{"compound": "reaction of Ge(OH)₃-OH with HF in water that breaks the Ge-O bond", "system": "3 additional explicit H₂O, etchant at 1 mol L⁻¹, associative reaction path", "method": "B3LYP-D4/C-PCM", "remark": "this method missed its lab check", "Gibbs energy rise at 25 °C (between the two points that set ωB97M-V's barrier) [kJ/mol]": 37.8}
{"compound": "H₃O⁺-assisted hydrolysis of Si(OH)₃–OSi(OH)₃ (a cluster mimicking SiO₂) at the Si–O bond in water", "system": "3 additional explicit H₂O, etchant at 1 mol L⁻¹, associative reaction path", "method": "B3LYP-D4/C-PCM", "remark": "this method missed its lab check; probably too high, as the hydronium must stay beside the bond", "Gibbs energy rise at 25 °C (between the two points that set ωB97M-V's barrier) [kJ/mol]": 96.9}
{"compound": "cleavage of the Ga–As bond by aqueous OH⁻ in the Ga(OH)₂(H₂O)-AsH₂ cluster model of GaAs", "system": "2 extra explicit H2O, [etchant] = 1 M, hydrolysis pathway", "method": "B3LYP-D4/C-PCM", "remark": "this method missed its lab check; the metal has fewer neighbors than in many solids, so may react far more easily than its film; the metal may hold too few waters; ωB97M-V's barriers on metals are below measured ones", "Gibbs energy rise at 25 °C (between the two points that set ωB97M-V's barrier) [kJ/mol]": 108.6}
{"compound": "splitting of the silicon–nitrogen bond of Si(OH)₂-NH in the Si(OH)₂NH(SiH₂NH) ring, a molecular model of silicon nitride, on reaction with OH⁻ in water", "system": "3 additional explicit H₂O, etchant at 1 mol L⁻¹, associative reaction path", "method": "B3LYP-D4/C-PCM", "remark": "this method missed its lab check; ωB97M-V's Si-N barriers are far below those from measured etch rates", "Gibbs energy rise at 25 °C (between the two points that set ωB97M-V's barrier) [kJ/mol]": 52.9}